AlHMe2 adsorbed on Ru(0001), with a quarter layer of O in hcp hollows (2×2), coverage 0.99 per nm², intact by r²SCAN+rVV10 (remark: partly dissociated, with a bond stretched by over 18%; at best metastable, as a reacted form is lower in r2SCAN+rVV10) → Bader charge on the adsorbate (net, positive for electron loss) 0.43 e, Φ(with adsorbate) − Φ(without adsorbate) -0.10 eV
cyclo[C(CH2CH3)(SiCl)CHCHCHCH] adsorbed on Ni/Si-terminated NiSi(010) (axes b < a < c) by rev-vdW-DF2 → Bader charge on the adsorbate (net) -1.14 e, ΔΦ upon adsorption (1 adsorbate per 1.16 nm²) -0.49 eV, ω_max of the adsorbate (harmonic) 3087 cm⁻¹